First-principles data

* vapor-phase oxidative addition (OA) step Ni(PF3)3 + CH3CH2I → Ni(C2H5)I(PF3)3: ωB97X-D3(BJ) Hirshfeld charge on the Ni in the first reactant -0.19 e, C-I distance (reacting bond in the second reactant) 2.13 Å, C-I Mayer bond order (reacting bond in the second reactant) 1.03, Hirshfeld charge on the C at the reaction site in the second reactant -0.08 e